Calculated properties

Q: What does DFT (r2SCAN) give for tetragonal UTcNi2 [P4/mmm]?
A: The occupation n_6d per U atom is 3.5, the barycentre of the filled part of the U 6d band referenced to the Fermi energy is -3.27 eV, the occupation n_5f per U atom is 2.9, the barycentre of the filled part of the U 5f band referenced to the Fermi energy is -1.63 eV, the occupation n_4d per Tc atom is 6.1 and the barycentre of the filled part of the Tc 4d band referenced to the Fermi energy is -2.39 eV.

Q: What does DFT (r2SCAN) give for CaCo2GeAs [I4mm]?
A: The magnitude of the Co quadrupole coupling constant is 26.2 MHz, the frequency of the uppermost Co NQR line is 5.43 MHz, the electric field gradient Vzz at Ge is 11.3 ×10²¹ V/m², the quadrupole asymmetry parameter for germanium is 0.12, the magnitude of the Ge quadrupole coupling constant is 53.6 MHz and the frequency of the uppermost Ge NQR line is 8.92 MHz.

Task: estimate the r2SCAN+U result for triclinic Mn2NbV3(PO4)6 [P1].
Answer: average Bader volume per Mn atom 11.8 Å³, average Bader volume per Nb atom 8.9 Å³, average Bader volume per V atom 7.9 Å³, average Bader volume per P atom 2.8 Å³ and average Bader volume per O atom 15.5 Å³

Q: What does DFT (r2SCAN) give for tetragonal WMo2PtN [P4/mmm]?
A: The occupation n_2p per N atom is 4.0 and the barycentre of the filled part of the N 2p band referenced to the Fermi energy is -7.17 eV.

Task: estimate the DFT (r2SCAN) result for hexagonal Zr2MnNi3 [P63/mmc].
Answer: mean Bader charge on zirconium atoms 1.35 e, mean Bader charge on manganese atoms -0.02 e and mean Bader charge on nickel atoms -0.90 e

Q: What does DFT (r2SCAN) give for tetragonal NbV3Ru4 [P4/mmm]?
A: The electric field gradient Vzz at Nb is -2.69 ×10²¹ V/m², the quadrupole asymmetry parameter for niobium is 0.00, the magnitude of the Nb quadrupole coupling constant is 20.8 MHz and the frequency of the uppermost Nb NQR line is 3.47 MHz.

Q: What does DFT (r2SCAN) give for hexagonal SrPuN2 [P63/mmc]?
A: The VB effective density of states at 300 K is 6.8e+19 cm⁻³, the energy offset ΔE to the next same-spin valence band is 0.26 eV and the ΔE to VB top of opposite spin is 1.03 eV.

Task: estimate the DFT (r2SCAN) result for HfTaV2Ge2 [P4mm].
Answer: magnitude of the Ta quadrupole coupling constant 1198 MHz, frequency of the uppermost Ta NQR line 257 MHz, electric field gradient Vzz at V 1.37 ×10²¹ V/m², quadrupole asymmetry parameter for vanadium 0.09, magnitude of the V quadrupole coupling constant 1.72 MHz and frequency of the uppermost V NQR line 0.368 MHz